Task: estimate the r2SCAN ΔSCF on r2SCAN+rVV10 geometries result for a surface Ti atom (bonded to 4 O and Cl, and to F of the adsorbate; 2.6 Å below the adsorbate-free surface's top heavy atom) beside reacted F2 (split into 2 × F (on Ti)) on chlorinated rutile TiO2(110), with 2.6 terminal Cl and 2.6 bridging Cl per nm² (coverage 0.87 per nm²) (remark: its lab check passed, but had no case like this; the substrate's Ti line converged slowly; other products may be lower; less sure, as electrons probably drifted into a level that the hole pulls down; less sure for a transition metal in a compound).
Answer: Ti 2p3/2 core-level shift with respect to the substrate line 0.01 eV and Ti 2p3/2 core-level shift from the substrate line (final-state part only) 0.11 eV

Q: What does r2SCAN ΔSCF on r2SCAN+rVV10 geometries give for a surface Ti atom (bonded to 5 N, and to C of the adsorbate; 0.1 Å above the adsorbate-free surface's top heavy atom) beside the adsorbed product of the step GaEt3 → GaEt2* + Et* on bare TiN(100) (coverage 0.86 per nm²) (remark: its lab check passed, but had no case like this; the product may have lower forms)?
A: The Ti 2p3/2 core-level shift with respect to the substrate line is 0.37 eV, the Ti 2p3/2 XPS shift due to initial-state effects, measured from the substrate's own peak is 0.31 eV and the Ti 2p3/2 core-level shift from the substrate line (final-state part only) is 0.06 eV.

Q: What does RPBE ΔSCF on r2SCAN+rVV10 geometries give for a surface Ti atom (bonded to 8 Si, and to Cl and Si of the adsorbate; level with the adsorbate-free surface's top heavy atom; one of 2 alike) beside intact adsorbed SiCl2 on pristine C54 TiSi₂(001) (surface coverage 0.64 nm⁻²) (remark: its lab check passed, but had no case like this; the thin slab distorts; the surface is metastable, as it has a lower form; at best metastable, as a reacted form is lower)?
A: The Ti 2p3/2 core-level shift with respect to the substrate line is 0.45 eV.